Calculations on monoclinic Mo2BaTeO9 with r2SCAN meta-GGA (remark: signs depend on the cell's orientation) yield a r12 Pockels coefficient of 6.46 pm/V, a r32 Pockels coefficient of 6.00 pm/V, a r22 Pockels coefficient of 5.27 pm/V, a r61 Pockels coefficient of 4.75 pm/V, a r52 Pockels coefficient of -2.74 pm/V and a r43 Pockels coefficient of 1.92 pm/V.